Crystal	Symmetry	Method	Volume [Å3/atom]
Sc4YN5	I4/mmm, No. 139	DFT (PBEsol)	11.9